{"compound": "(001)-oriented delta′-dititanium nitride surface", "system": "4.4-Å-thick slab", "method": "DFT (LDA)", "density of states within about 0.2 eV of the Fermi level [states/eV per atom]": 0.560}
{"compound": "InGaTe2", "space_group": "R-3m", "system": "(11-20) surface, 4.2 Å film", "method": "BLYP", "ionization potential [eV]": 4.95}
{"compound": "(001)-oriented Ni2Fe surface", "space_group": "P2/m, No. 10", "system": "12.1-Å-thick slab", "method": "DFT-PBEsol", "calculated band gap [eV]": 0.00}
{"compound": "orthorhombic silicon(IV) sulfide", "system": "O incorporated on the S sublattice (O_S), substitution level 1/24", "method": "HSE06@PBE", "calculated widest gap near the Fermi level [eV]": 3.804, "calculated gap between filled and empty levels [eV]": 3.804}
{"compound": "InGaN2", "space_group": "R3m", "system": "(11-20) surface, 5.1 Å film", "method": "DFT-r2SCAN", "electron affinity [eV]": 4.52}
{"compound": "ordered Zr0.75Hf0.25O2", "space_group": "Amm2, No. 38", "system": "neutral interstitial Li (Li_i), calculated in a cell of 24 atoms", "method": "DFT-PBE", "net spin moment of the cell [μB]": 0.969, "largest spin moment on one atom [μB]": 0.136}
{"compound": "Zn3Cd2S3Se2", "space_group": "R3m, No. 160", "method": "DFT-PBEsol", "elastic Debye temperature [K]": 254.7}
{"compound": "(11-20)-oriented SnGe2SeTe2 surface", "space_group": "P3m1, No. 156", "system": "4.2-Å-thick slab", "method": "DFT-PBE", "calculated smallest direct gap [eV]": 0.752}
{"compound": "ordered Zr0.5Ti0.5Re2", "space_group": "P63mc, No. 186", "method": "PET-OMat-S (machine-learned potential)", "transverse speed of sound in a polycrystal [km/s]": 2.033, "elastic Debye temperature [K]": 266.1}
{"compound": "Sn3SiGeC3", "space_group": "P3m1", "method": "DFT (LDA)", "remark": "doubtful: it includes the strain energy of another functional's geometry", "energy of formation [eV per atom]": 0.45}
{"compound": "BaPbTi2O6", "space_group": "P4mm", "system": "neutral Pb interstitial, 30-atom cell, from the pure elements", "method": "PET-MAD-S 1.6 (machine-learned potential)", "defect formation energy [eV]": 7.56}
{"compound": "In7PAs6", "space_group": "R3, No. 146", "system": "Pb incorporated on the In sublattice (Pb_In) (site 1 of 3), substitution level 1/14", "method": "HSEsol", "remark": "doubtful", "net spin moment of the cell [μB]": 0.247, "largest spin moment on one atom [μB]": 0.024}
{"compound": "Ca4P2O", "space_group": "I4/mmm", "system": "(100) surface, 6.8 Å film", "method": "r2SCAN+rVV10", "surface energy [J/m²]": 1.23}
{"compound": "(100)-oriented ordered Ga0.8Al0.2As surface", "space_group": "Imm2, No. 44", "system": "8.1-Å-thick slab", "method": "DFT-PBE", "electron affinity [eV]": 3.94}
{"compound": "(010)-oriented ordered Sn0.25Ge0.75Te surface", "space_group": "Cm, No. 8", "system": "6.3-Å-thick slab", "method": "DFT-PBEsol", "surface energy [J/m²]": 0.44}
{"compound": "ordered In0.375Ga0.125Al0.5", "space_group": "Pm, No. 6", "method": "DFT-PBEsol", "remark": "doubtful: the cell and its end members may not have kept one structure", "energy of mixing from GaAl and InAl in the Pm structure [meV/atom]": 9.373}